GaAlO₃ [Pna2₁, #33] by DFT (r2SCAN) -> optical dielectric constant 3.43, lowest optical phonon frequency at Γ 89 1/cm, top of the phonon spectrum at Γ with the LO–TO correction applied 855 1/cm
Rb₃WO₄F [I4/mcm, #140] by DFT (r2SCAN) -> optical dielectric constant 2.49, lowest optical phonon frequency at Γ 24 1/cm, top of the phonon spectrum at Γ with the LO–TO correction applied 945 1/cm
Ca₂H₂S₃ [P3̄m1, #164] by DFT (r2SCAN) -> optical dielectric constant 3.67, lowest optical phonon frequency at Γ 77 1/cm, top of the phonon spectrum at Γ with the LO–TO correction applied 2709 1/cm
InO(OH) (indium oxyhydroxide) [Pmn2₁, #31] by DFT (r2SCAN) -> optical dielectric constant 3.85, lowest optical phonon frequency at Γ 106 1/cm, top of the phonon spectrum at Γ with the LO–TO correction applied 2818 1/cm
NdCuO₂ [P6₃/mmc, #194] by DFT (PBEsol) -> optical dielectric constant 5.07, lowest optical phonon frequency at Γ 18 1/cm, top of the phonon spectrum at Γ with the LO–TO correction applied 719 1/cm
Pb₂OS [P4/nmm, #129] by HSE06+D3 -> optical dielectric constant 8.24, lowest optical phonon frequency at Γ -12 1/cm, top of the phonon spectrum at Γ with the LO–TO correction applied 488 1/cm
Mg2AlTaO6 [R3] by DFT (r2SCAN) -> optical dielectric constant 3.55, lowest optical phonon frequency at Γ 191 1/cm, top of the phonon spectrum at Γ with the LO–TO correction applied 807 1/cm
Ba₃Y₂O₅Se [P4/mmm, #123] by DFT (r2SCAN) -> optical dielectric constant 4.36, lowest optical phonon frequency at Γ -40 1/cm, top of the phonon spectrum at Γ with the LO–TO correction applied 712 1/cm
ScGaO₃ [P6₃cm, #185] by DFT (r2SCAN) -> optical dielectric constant 4.17, lowest optical phonon frequency at Γ 115 1/cm, top of the phonon spectrum at Γ with the LO–TO correction applied 734 1/cm
MgBrCl (magnesium bromide chloride) [P3̄m1, #164] by DFT (r2SCAN) -> optical dielectric constant 2.88
CaAs₂O₆ [P3̄1m, #162] by DFT (r2SCAN) -> optical dielectric constant 3.35, lowest optical phonon frequency at Γ 193 1/cm, top of the phonon spectrum at Γ with the LO–TO correction applied 786 1/cm
CdSc₂O₄ [Fd3̄m, #227] by DFT (r2SCAN) -> optical dielectric constant 4.20, lowest optical phonon frequency at Γ 127 1/cm, top of the phonon spectrum at Γ with the LO–TO correction applied 656 1/cm